Computed values

Crystal & Space group & System & Method & Remark & Result \\
\hline
zinc-blende SiGe & F-43m & B on Ge's site next to a vacancy of Ge, an ordered alloy, net spin 1 μB at charge 0 and 0 μB at charge -1 & HISS & the same atoms are lower as another defect; the spin is unsure & generalised configuration coordinate offset ΔQ between the 0 and -1 charge states 3.39 amu^½ Å; largest single-atom relaxation between charge states 0 and -1 0.35 Å \\
amorphous InGaZnO_x (In/Ga/Zn molar ratio 3/1/1) & - & Zn atom (with a share of the trapped electrons; neighbours O at 1.97, 2.00 and 2.04 Å; nearest metal In at 2.56 Å; 4.96 Å from the defect) at interstitial H (charge -1; as a hydroxyl; nearest metals Zn at 2.6 Å, In at 2.9 Å, In at 2.9 Å, Ga at 3.0 Å and In at 3.1 Å) & HSE06 on r²SCAN geometries & such values missed their lab check; a learned potential made the glass; it may ionize in a larger cell; metals trap two of the electrons, and in HSE06 such forms are almost never as stable as charge +1; the sign means little, as η is near 1 & QCC C_Q for Zn-67 -10.7 MHz; quadrupolar asymmetry parameter η$_{Q}$ 0.95 \\
clean Ru(0001) surface & - & C atom (bonded to O and 3 C; one of 4 alike) of intact adsorbed Hf(OtBu)4, θ = 0.63 nm⁻² & PBEsol ΔSCF on r²SCAN+rVV10 geometries & its lab check passed, but had no case like this & C 1s core-level binding energy relative to E$_{F}$ (calibrated against one experimental peak) 286.50 eV \\
rhombohedral YOF & R-3m & Br on F's site & r²SCAN with HSE06 band edges + a polaron self-interaction correction & a charge may not be stable; such peaks were too low in GaN & luminescence peak if a centre of charge +1 captures an electron radiatively 3.83 eV \\
polar orthorhombic (Pca21) Hf$_{0.5}$Zr$_{0.5}$O$_{2}$ with Ga on 3.12% of the cation sites and F on 1.56% of the anion sites & - & cell and ions relaxed to zero stress, single Zr$_{16}$Hf$_{15}$GaO$_{63}$F SQS cell & r²SCAN+rVV10 & - & average polar anion displacement relative to the fluorite structure 0.275 Å \\
an interstitial N2 molecule in amorphous In-Ga-Zn oxide (In:Ga:Zn = 5:1:6) & - & - & HSE06 hybrid DFT & a learned potential made the glass; not checked against measurements; a lower hop is often missed; one hop doesn't show how mobile it is & SD of the minimum one-step N$_{2}$ hopping barrier across sites bordering voids (charge state 0) 0.36 eV \\
the gas-phase reaction Cr(CO)5(NH3) → Cr(CO)4(NH3) + CO & - & - & ωB97M-V//PBE0-D3(BJ) & this method missed its lab check & Gibbs energy change on reaction at 700 K and 1 bar 21 kJ mol⁻¹ \\
wurtzite ZnO & - & N$_{O}$-H$_{i}$ associate, N↑ − N↓ equivalent to 1 μB at q = +1 and 0 μB at q = 0, higher-lying local minimum at q = +1 & HSE06 + one-dimensional multiphonon theory & other routes probably dominate; such values missed their lab check badly, and real capture can be far faster & σ$_{n}$(T = 300 K) for direct multiphonon capture of an electron at a defect of charge +1 3.9e-23 cm²; σ$_{n}$(T = 150 K) for direct multiphonon capture of an electron at a defect of charge +1 2e-24 cm²; σ$_{n}$(T = 450 K) for direct multiphonon capture of an electron at a defect of charge +1 4.6e-22 cm²; C$_{n}$ (300 K, direct multiphonon capture, defect charge q = +1 before capture) 9.1e-16 cm³/s; thermal activation energy of σ$_{n}$ near 300 K, electron capture at q = +1 0.15 eV \\
amorphous ternary oxide containing gallium and zinc in a mole ratio of 2 to 1 & - & Ga atom (bonded to 4 O; 3.62 Å from the defect) at an O vacancy holding one H (charge +1; as H on metal; the missing O was bonded to 2 Ga and 1 Zn; nearest metals Ga at 1.6 Å, Zn at 2.4 Å, Ga at 2.4 Å, Ga at 3.1 Å and Ga at 3.1 Å) & LAK on r²SCAN geometries & such values missed their lab check; a learned potential made the glass & C_Q(⁷¹Ga) -17.8 MHz \\
α-cristobalite SiO2(101) with 4.9 single silanols per nm² & - & Si atom (in C4H12NO3Si; bonded to O, N and C, and to O of the surface) of the adsorbed product of the step O-SiMe2(NMe2)* + O3 → O-SiMe(NMe2)(OOOMe)* (earlier: SiMe2(NMe2)2 binds at O-H and loses NMe2 as HNMe2), coverage 0.61 per nm² & r²SCAN on r²SCAN+rVV10 geometries & the product may have lower forms & ground-state QTAIM charge of Si 3.06 e; Bader atomic charge q(Si) in the core-hole final state, hole charge counted 2.85 e; number of electrons gained by the adsorbate on core-hole formation from Bader analysis, which overestimates the charge transfer 0.21 \\
bilayer of H-WSeTe (Se-W-Te from the bottom) on H-WSeTe (Te-W-Se from the bottom) in AbA BcB stacking & - & anion positions in capital letters, lowest atomic plane first & r²SCAN+rVV10 & not checked against measurements & calculated electronic band gap 0.96 eV \\
amorphous HfO2 with 6.7 OH per nm², then modified (added HCl: 0.8 per nm²) & - & recoil ejection of H2O from the surface, single 1.911 eV recoil event, entire H$_{2}$O fragment knocked perpendicularly away from the surface, initially held by 1 O–Hf bond with its O atom 0.73 Å lower than the highest atom, lateral cell area 1.19 nm², 0 K & r²SCAN molecular dynamics & may be off, as the trajectory didn't conserve energy well; a learned potential made the glass & restoring force on H$_{2}$O at 11.8 fs 1.31 eV/Å; restoring force on H$_{2}$O at 26.8 fs 0.85 eV/Å; restoring force on H$_{2}$O at 46.3 fs 0.44 eV/Å; restoring force on H$_{2}$O at 68.8 fs 0.24 eV/Å; restoring force on H$_{2}$O at 95.8 fs 0.16 eV/Å; restoring force on H$_{2}$O at 127.3 fs 0.08 eV/Å \\
HfS2 (P-3m1) with N on 1.04% of the S sites (3.1×10²⁰ cm⁻³) & - & bulk layered crystal, periodic array of neutral dopants, at the undoped r2SCAN+rVV10 lattice, no spin-orbit coupling & r²SCAN on r²SCAN+rVV10 geometries & not checked against measurements & Fermi level depth below the valence band maximum (undoped host, rigid-band approximation, same hole concentration) 0.061 eV; rigid-band DOS at E$_{F}$ of the host at the same p-type carrier concentration 4.7e+21 per eV per cm³ \\
defect complex of C_O and H near the interface of amorphous HfO$_{2}$ on amorphous InGaZnO$_{4}$ & - & at a depth of 6.7 Å in amorphous InGaZnO$_{4}$ from interface 1 & HSE06 hybrid DFT & one site in one model & total spin magnetic moment (q = -1) 0.00 Bohr magnetons \\
ordered Hf$_{0.5}$Zr$_{0.5}$O$_{2}$ & Pc, #7 & Ge$_{Hf}$ center, net magnetization 0 μB (q = 0), 1 μB (q = -1) & r2SCAN meta-GGA & one charge is never the lowest (negative U); one vibration describes it poorly; the host also self-traps holes; from an extrapolated curve; such barriers missed their lab check, and real ones can be far lower & Marcus barrier for valence-band hole capture by the -1 charge state 0.41 eV \\
amorphous InGaZnO_x (In/Ga/Zn molar ratio 2/3/1) & - & O atom (bonded to 1 In and 2 Ga; 2.84 Å from the defect) (the lower in coupling of 2 such) at an O vacancy holding two H (charge 0; as two H on metals; the missing O was bonded to 1 In and 2 Ga; nearest metals Ga at 1.8 Å, In at 2.2 Å, Ga at 2.4 Å, Ga at 3.4 Å and Ga at 3.8 Å) & HSE06 on r²SCAN geometries & such values missed their lab check; a learned potential made the glass & ¹⁷O C_Q 4.71 MHz \\
H-terminated Si(110) (one H per surface Si atom) & - & etch step (*Si)(*SiH)2Si• + SF6(g) → (*Si)(*SiH)2SiF + SF5(g) (the dangling bond taking F from SF6), cell area 1.25 nm² & HSE06-D3(BJ)//r²SCAN+rVV10 with a ωB97M-V cluster correction & not checked against measurements & initial-state adsorption energy E$_{ad}$ (negative for binding) -0.16 eV; relative energy of the separated products (separated reactants = 0) -1.40 eV; reaction energy ΔE$_{r}$ (free reactants to adsorbed products, desorption excluded) -1.67 eV; desorption energy of the gas-phase product 0.26 eV \\
bond scission of adsorbed HCO that gives CO* and H* on rhodium (100) & - & - & r²SCAN+rVV10//rev-vdW-DF2 & the same calculation in rev-vdW-DF2 missed its lab check & activation barrier relative to the adsorbed reactant 0.45 eV \\
IrSi & Pnma & Na migration by the vacancy mechanism, on Si's site, paired with a vacancy of Si, axes b < a < c & optB86b-vdW on r²SCAN geometries & not checked against measurements; may not be converged with the cell's size; the host rearranges differently round the pair and the lone vacancy & solute–vacancy binding energy (positive = attractive) 1.16 eV \\
a-Y$_{2}$O$_{3}$ & - & reaction Y-O + H2 → Y-H + H-O of one molecule with one Y-O bond, for cleavage of one 2.32 Å bond selected for a low transition-state energy, where the attacked Y has 6 O neighbors and the departing O has 3 Y neighbors, with angles of 96° and 131° to the bond at that O & r²SCAN+rVV10 & this method missed its lab check on reaction energies; a learned potential made the glass; other bonds change too; the search is unsure in glasses with a metal & ΔE$_{r}$ with respect to the isolated gas molecule and the empty glass host (exothermic if < 0) 0.13 eV \\
Pt$_{2}$Al$_{3}$ & P-3m1, #164 & unsupported 1.06-nm-thick nanosheet with (01-12) faces, made, number of atomic layers: 15, T: 300 K, transport axis: [01-1-1] & PBEsol + non-self-consistent spin-orbit coupling on rescaled r²SCAN geometries & not checked against measurements & ballistic conductance per width G/W at -0.2 eV relative to the Fermi level 4.31 G₀/nm; ballistic conductance per width G/W at -0.1 eV relative to the Fermi level 3.21 G₀/nm; ballistic conductance per width G/W at +0.1 eV relative to the Fermi level 2.81 G₀/nm; ballistic conductance per width G/W at +0.2 eV relative to the Fermi level 2.75 G₀/nm \\
Mg-substituted, O-deficient nonpolar orthorhombic HfO$_{2}$ (Pbcn), with Mg on 3.12% of the cation sites, compensating vacancies on 1.56% and uncompensated vacancies on 1.56% of the O sites & - & cell and ions relaxed to zero stress, single Hf$_{31}$MgO$_{62}$ SQS cell & r²SCAN+rVV10 & not checked against measurements & shortest cell edge in the pseudocubic setting 4.910 Å; intermediate pseudocubic lattice constant 5.192 Å; max(a$_{pc}$, b$_{pc}$, c$_{pc}$) 5.680 Å \\
beta-SiC & - & Mg$_{Si}$ center, 3C polytype, charge +1, spin 3/2, about Td symmetry, nucleus: Si with 4 C at 1.88 to 1.89 Å, 3.58 Å from the atom with the most spin, mean of 6 alike & HSE06 hybrid DFT & - & ∫(ρ↑ − ρ↓) dV over the atom's Voronoi cell 0.000 electrons \\
metastable Al$_{3}$Sc(111)/N-terminated wurtzite AlN(000-1) coincidence interface with Cl substituting for Sc & - & most compressed Sc site substituted (one solute per 1.16 nm²), 4:13 commensurate cells, misorientation 13.9°, AlN strains 3.2% and 3.2% & r2SCAN meta-GGA & not checked against measurements; an idealized interface, with no sites tried inside the AlN; the clean interface may be only metastable; the solute relaxes over 1 Å off that site & energy of the segregated solute minus that of the solute on a substitutional site in bulk Al$_{3}$Sc -1.69 eV \\